p(2×2)-O/Ir(111) (0.25 ML, fcc hollow), surface Ir atom (bonded to O and 9 Ir, and to O of the adsorbate; 1.1 Å below the adsorbate-free surface's top heavy atom; one of 2 alike) beside intact adsorbed HCHO, coverage 0.98 per nm² by r2SCAN+rVV10 (remark: at best metastable, as a reacted form is lower) -> interatomic distance between bonded Ir and O atoms 2.04 angstrom, smallest bonded Ir–Ir distance 2.58 angstrom, longest Ir–Ir bond 2.91 angstrom, bond length between surface Ir and adsorbate O 2.14 angstrom